Simulation summary

BiGaO₃ (space group Pnma)
functional: r²SCAN shifted to the HSE06 gap + spin-orbit coupling
onset of direct absorption at 1 per μm: 3.61 eV
theoretical onset above band gap: 0.33 eV
onset of direct absorption at 10 per μm: 3.66 eV
direct absorption at 589 nm: 0.00 per μm
efficiency of an ideal solar cell 0.5 μm thick by direct absorption: 0.8 %